clean Ru(0001), reaction TiI4 → TiI3* + I* at a full inhibitor layer of aniline (bound by aniline → C6H6N* + ½ H2; 1.9 per nm²), less one molecule per cell,, 1.57 nm² supercell | r2SCAN+rVV10 (remark: not checked against measurements; other bonds change too) | reaction energy (from the separated reactants to the adsorbed products) -5.93 eV